Simulation summary

H-terminated diamond(110)–RhO2 interface / r²SCAN with HSE06 band edges (remark: this method failed its lab check) / electron injection barrier: 4.89 eV / hole injection barrier: 0.41 eV
GaAs(001)–MgCu2 interface / r²SCAN with HSE06 band edges (remark: this method failed its lab check) / electron injection barrier: 0.58 eV / hole injection barrier: 0.64 eV